Compound  Symmetry  System  Method  Remark  Result
CuTaO3  Cmcm  -  PBE+U  doubtful  directionally averaged hole effective mass (harmonic mean) 1.494 m0
tetragonal Co3Fe2Ni3  P-4m2  +2.25% biaxial strain in the (001) plane, other dimensions held  DFT (PBEsol)  -  DOS near EF (about ±0.2 eV) 0.778 states/eV per atom; spin polarization ratio near the Fermi energy -55.63 %; maximum local spin moment 2.746 μB; strain energy 15.18 meV atom⁻¹; average of the two in-plane principal stresses (tension taken as positive) 9.940 GPa
orthorhombic AgCoNbRu  Pmmm  -  MACE-MPA-0 (machine-learned potential)  doubtful: it relaxed to a cell whose proportions differ from the given one's by over 8%; without LO-TO splitting  highest-frequency Γ mode without LO–TO splitting 232 1/cm
tetragonal CuGa2Pt  P4/mmm  -  DFT (PBE)  -  cell volume per atom 15 Å³ per atom
In5Al2Sb7  R3m  -  MACE-MPA-0 (machine-learned potential)  -  formation energy from the elements -0.1 eV/atom
orthorhombic Cu2TiZr  Amm2  +1.6% biaxial strain in the (100) plane  optB86b-vdW  -  DOS near EF (about ±0.2 eV) 1.163 states/eV per atom; Fermi-surface average of vF 1.972 10⁵ m/s
tetragonal CdGeTe4Tl2  I-42m  +2% uniaxial strain along [001]  DFT (PBE)  -  wavenumber of the lowest-lying optical phonon at the Brillouin zone centre (negative if imaginary) 20.02 1/cm
Pt2CuAl  P4/mmm  +1% biaxial strain in the (100) plane, other dimensions held  EAM (force field)  -  strain energy 3.741 meV atom⁻¹; average of the two in-plane principal stresses (tension taken as positive) 4.208 GPa